Calculated properties

Formula & System & Method & Remark & ¹⁷O QCC (C_Q) [MHz] \\
\hline
amorphous InGaZnO4 & O atom (bonded to 1 In, 2 Ga and 1 Zn; 3.19 Å from the defect) at an O vacancy holding one H (charge -1; as H on metal; the missing O was bonded to 1 In, 1 Ga and 1 Zn; nearest metals In at 1.5 Å, Ga at 1.6 Å, Ga at 2.6 Å, Ga at 3.5 Å and Ga at 3.6 Å) & HSE06 on r2SCAN geometries & such values missed their lab check; a learned potential made the glass; the structure isn't a minimum in HSE06; metals trap two of the electrons, and in HSE06 such forms are almost never as stable as charge +1 & -2.17 \\